Calculated properties

| crystal | space group | system | functional | remark | result | experimental value |
|---|---|---|---|---|---|---|
| rutile-type FeF2 | - | +2.25% shear strain between [110] and [001] | r²SCAN+rVV10 | - | magnetization M 0.00 μB per atom | FeF2 (amorphous): saturation moment per atom 1.3 μB (film, approximate; saturated at high field, below 21 K, magnetization) |
| Sc2BiAlO6 | R3 | - | SevenNet-0 (machine-learned potential) | - | E_form -2.80 eV/atom | - |
| La2SbF2Cl | P4mm | - | r2SCAN meta-GGA | doubtful: the cell is unstable against strain in DFT | VRH shear modulus G 18.05 GPa; Young's modulus (Voigt–Reuss–Hill average) 49.72 GPa; elastic modulus C11 109.8 GPa; elastic modulus C12 35.56 GPa; elastic modulus C13 57.03 GPa; elastic modulus C33 88.66 GPa | - |
| bcc Fe | - | - | DFT (PBEsol) | - | elastic modulus C12 177.5 GPa; elastic modulus C44 131.6 GPa; largest local magnetic moment (spin contribution) 2.135 μB | C12 141 GPa (α, single crystal), C44 116.6 GPa (α), ordered moment 2.175 μB (α, for Fe, 300 K, spin moment) |